Computed values

## manganese iron oxide MnFe3O5 (space group Cmcm)
r2SCAN+U results
energy of formation: -1.69 eV per atom

## intermetallic FeCo7 (space group Fm-3m)
r2SCAN meta-GGA results
largest atomic moment: 2.93 μB
magnetisation: 2.06 T
size of the spin polarisation at Fermi level: 59 %
lead of parallel spins over the best other order: 161 meV per magnetic atom

## lanthanum lutetium sulfide LaLuS3 (space group Pnma)
r2SCAN+rVV10 results
net moment: 0.00 μB per atom

## KTlCuFeS3 (space group P2/c)
r2SCAN meta-GGA results
net moment: 0.00 μB per atom